First-principles data

- H-terminated Si<sub>0.5</sub>Ge<sub>0.5</sub>(100)-(2×1) with one H per dimer atom, etch step (*Si)2(*SiH)Ge(OH) + H2O(g) → (*Si)(*SiH)Ge(OH)2 + *SiH (H2O breaking the Ge-Si back bond), Ge site, starting coordination 1 O (1.81 Å) + 3 Si (2.40, 2.42, 2.46 Å), rupture of the 2.42 Å bond, lateral cell area 1.22 nm²: r²SCAN+rVV10 (remark: one random arrangement of the alloy) Ge-O distance at the transition state (a bond that the reaction forms) 1.96 Å, Si-H distance at the transition state (a bond that the reaction forms) 1.88 Å, scissile O–H bond length in the transition structure 1.15 Å, scissile Ge–Si bond length in the transition structure 3.39 Å, ν<sub>imag</sub>(TS) (lower bound) 585 cm⁻¹
- amorphous Al<sub>2</sub>O<sub>3</sub> surface bearing 7.2 OH groups per nm², reaction GeH4 → GeH3* + H*, 1.11 nm² of surface per supercell: r²SCAN+rVV10 (remark: one patch of a glass that a learned potential made; the slab has a lower form) d<sub>TS</sub>(Ge–O) of the bond formed in the reaction 2.00 Å, d<sub>TS</sub>(H–Al) of the bond formed in the reaction 1.70 Å, d<sub>TS</sub>(Ge–H) of the bond cleaved in the reaction 1.94 Å, lower bound on the magnitude of the imaginary vibrational frequency at the transition state 105 cm⁻¹
- Cl-terminated Ge(111) (one Cl per surface Ge atom), etch step (*Ge)3GeCl + MeOH(g) → (*Ge)3Ge(OCH3) + HCl(g) (MeOH replacing Cl), simulation box with 1.25 nm² in-plane area: r²SCAN+rVV10 Ge-O distance at the transition state (a bond that the reaction forms) 2.00 Å, Cl-H distance at the transition state (a bond that the reaction forms) 1.86 Å, scissile O–H bond length in the transition structure 1.02 Å, scissile Ge–Cl bond length in the transition structure 2.84 Å